DFT results

* BaSrAu4 [P6/mmm]: PBEsol density of states N(E) averaged over approximately EF ± 0.2 eV 0.315 states/eV per atom, isotropically averaged Drude plasma energy 4.482 eV, ħω_p,ab 4.997 eV, c-axis unscreened plasma energy 3.213 eV, mean ρ0 × λ over crystal directions 20.74 10⁻¹⁶ Ω m², ab-plane ρ × λ 16.84 10⁻¹⁶ Ω m²
* ordered LiBr0.2I0.8 [I4/mmm, No. 139]: PBEsol (remark: doubtful) hole effective mass mh* harmonically averaged over directions 0.887 m0